First-principles data

compound & space group & system & functional & remark & result \\
\hline
substitutional defect Ge_W in an unsupported 2H-WS₂ sheet one monolayer thick & - & - & r²SCAN+rVV10 with spin–orbit coupling & such values missed their lab check & (−/2−) defect level above the top of the valence band 1.75 eV; (−/2−) defect level below the bottom of the conduction band -0.03 eV; defect level ε(-1/-2) with respect to the vacuum level -3.98 eV \\
Heusler ScCu₂In & Fm-3m & - & RPBE & not checked against measurements & spin-summed Fermi surface area 22.3 Å⁻²; Fermi velocity averaged over the Fermi surface 6.37 ×10⁵ m/s; Fermi-level DOS per atom 0.425 states/(eV atom) \\
α-quartz SiO2 & P3221 & interstitial F next to interstitial H, net spin 1 μB at charge +1 and 0 μB at charge 0, in a metastable form at charge 0 & DFT-HSE06 & such values missed their lab check & effective vibrational energy ħΩ of the charge +1 state along the +1/0 configuration coordinate 46 meV; lattice relaxation energy in charge state 0, starting from the relaxed structure of charge state +1 2.01 eV; dimensionless Huang–Rhys coupling constant S for the defect relaxing in charge state 0 from its charge +1 geometry 35; effective vibrational energy ħΩ of the charge 0 state along the +1/0 configuration coordinate 52 meV; spectral width of the emission at T = 0 K (e⁻ capture, initial q = +1) 0.86 eV \\
the intermediate in the aqueous cleavage of the In-O bond of In(OH)2(H2O)-OIn(OH)2(H2O) (a cluster model of In2O3) by HCl & - & 3 further explicit waters, etchant at 1 mol/L, its parts already together, a path on which the metal first binds the new group; at this point: with the bond whole and a new group other than water on the metal & ωB97M-V/SMD//B3LYP-D4 & - & Wiberg bond index of the In–O bond to the leaving group 0.37; intrinsic atomic orbital (IAO) charge on the In center 1.45 e; partial charge on the leaving oxygen from intrinsic atomic orbital analysis -0.90 e; In-Cl WBO (newly formed bond) 0.64 \\
NbC & Fm-3m & cleavage on the (211) plane, a cut that shares one atomic plane's atoms between the two sides, with C outermost on one side and Nb on the other & DFT-r2SCAN & r2SCAN probably overstates the clean faces' magnetism; this cut was chosen for its relaxed work, and a flat one may break fewer bonds & maximum local magnetic moment at a rigid opening of 3.6 Å 0.28 μB; maximum atomic moment m_max in the large-separation limit of rigid cleavage 0.36 μB \\
the gas-phase ion-pair formation e⁻ + SiCl2(NEt2) → SiCl(NEt2)⁺ + Cl⁻ + e⁻ & - & - & ωB97M-V//ωB97X-D3(BJ) & not checked against measurements & thermodynamic threshold energy at 0 K 7.41 eV \\
clean Ir(111) surface & - & surface Ir atom (bonded to 9 Ir, and to Hf of the adsorbate; level with the adsorbate-free surface's top heavy atom) beside intact adsorbed HfI4, surface concentration Γ = 0.98 nm⁻² & r²SCAN+rVV10 & partly dissociated, with a bond stretched by over 18%; at best metastable, as a reacted form is lower & shortest Ir–Ir bond 2.65 Å; longest Ir-Ir bond distance 2.77 Å; d(Ir–Hf_ads) 2.45 Å \\
amorphous Al2O3 with 7.2 OH per nm² & - & reaction tBuCOOH → O2CtBu* + H* (by O-H scission; tBuCOOH = pivalic acid), 1.11 nm² cell, gas at 10 Pa & transition-state theory on r²SCAN+rVV10 & this method missed its lab check on sticking probabilities; includes a surface proton's move; one patch of a glass that a learned potential made; the product can fall back, so it assumes a further step that takes 1 s; the slab has a lower form; with estimated vibrations & base-10 logarithm of the per-site net rate in s⁻¹ at 150 °C, assuming no competing reactions 0.0; base-10 logarithm of the per-site net rate in s⁻¹ at 250 °C, assuming no competing reactions 0.0; base-10 logarithm of the per-site net rate in s⁻¹ at 350 °C, assuming no competing reactions -1.5; base-10 logarithm of the per-site net rate in s⁻¹ at 450 °C, assuming no competing reactions -3.2 \\
asymmetric 53° grain boundary (-3 -15 1)/(-1 -15 3) in C49 ZrSi2 & - & - & DFT-r2SCAN & not checked against measurements; a lower structure may exist & GB energy 1.28 J m-2 \\
Hf-Ir-Sn compound HfIrSn & P-62m & r2SCAN lattice parameters and atomic positions & r²SCAN with spin–orbit coupling & - & Fermi velocity averaged over the Fermi surface 6.38 ×10⁵ m/s \\
amorphous HfO2 with 6.7 OH per nm² & - & reaction O-H* + HfCl4 → O-HfCl3* + HCl at a full inhibitor layer of butylamine (bound by BuNH2 + OH* → C4H10N* + H2O; 4.2 per nm²), less one molecule per cell,, 1.19 nm² cell & ωB97M-V//r²SCAN+rVV10 & not checked against measurements; one patch of a glass that a learned potential made; the separated products may be too high & reaction energy from the separated reactants to the separated products -1.16 eV \\
InGaZnO₄ (indium gallium zinc oxide) & P2/m & Hf–vacancy defect pair (HfIn–VZn), Ga and Zn ordered in rows, charge 0, spin 1/2, on the In site with 6 O at a mean 2.19 Å, about C1 symmetry, nucleus: O with 2 Ga at 1.86 to 2.18 Å and 2 Zn at 2.01 to 2.02 Å, 2.53 Å from the atom with the most spin & DD-PBE0 on HSE06 geometries & this charge is never the stable one & ¹⁷O Fermi contact term -13.0 MHz; ¹⁷O dipolar hyperfine coupling T (A∥ = a_iso + 2T) -14.3 MHz; ¹⁷O NQCC -2.81 MHz; Voronoi atomic spin population ρ 0.079 electrons \\
amorphous In-Ga-Zn oxide (In:Ga:Zn = 2:3:1) & - & O atom (bonded to 2 In and 1 Ga at 1.82 to 2.26 Å), defect-free, quenched sample 2 & r²SCAN with semicore states & such values missed their lab check; a learned potential made the glass & ¹⁷O quadrupolar coupling constant C_Q -4.27 MHz \\
GeO2 on Ge(110) & - & Ge atom (bonded to 1 H at 1.53 Å and 3 Ge at 2.42 to 2.44 Å; 0.9 Å into the Ge from the interface) in a stack & DFT-HSE06 & one small model of the interface & net charge on Ge from ground-state IAO population analysis 0.04 e \\
H adatom on Mo(110) precovered with 6.8 N atoms per nm² & - & surface cell area 1.75 nm² & r²SCAN+rVV10//rev-vdW-DF2 & the same calculation in rev-vdW-DF2 missed its lab check on clean surfaces; the clean surface's cell may differ in width & change in adsorption energy relative to the clean surface (positive = weaker binding) 0.15 eV \\
clean Cu(111) surface & - & reaction HfI4 → HfI3* + I* at a full inhibitor layer of butanethiol (bound by BuSH → C4H9S* + ½ H2; 6.1 per nm²), 1.48 nm² supercell & r²SCAN+rVV10 & not checked against measurements; a higher saddle may lie on the way; an inhibitor lifts off the surface, over an unknown barrier; an unconfirmed saddle; includes a rearrangement of the surface; the inhibitors move aside, over an unknown barrier & saddle-point energy relative to the isolated reactants 1.58 eV; barrier height measured from the adsorbed state 1.97 eV; increase in TS energy caused by the inhibitor, relative to the uninhibited surface, each at its best site 4.21 eV \\